Computed values

Calculations on Zn-doped InAlP$_{2}$ (P-4m2, 3.12% of In sites substituted, 3.4×10²⁰ cm⁻³) (chemically ordered alloy, periodic neutral impurities, r2SCAN lattice of the undoped host, spin-orbit coupling neglected) with LAK on r2SCAN geometries (remark: not checked against measurements) yield a Fermi level depth below the valence band maximum (undoped host, rigid-band approximation, same hole concentration) of 0.142 eV and a Fermi-level DOS of the undoped crystal in the rigid-band approximation (RBA) at the same hole density p of 4.5e+21 per eV per cm³.